DFT results

Compound  Space group  Case  Functional  Result
Ta5W4Zn  -  (101) film, about 13 Å thick ({510} on the underlying cubic axes)  HISS  calculated band gap E_g 0.00 eV
ordered Hf₀.₅Ti₀.₅S₂  C2/m  atomically thin sheet, number of layers: 2  HSE06+D3  calculated minimum direct band gap 1.212 eV